Calculated properties

| compound | space group | theory | remark | hole effective mass (harmonic mean over directions) [m0] |
|---|---|---|---|---|
| PbAl2Si2O8 | P-3, trigonal | MS0 | doubtful | 2.451 |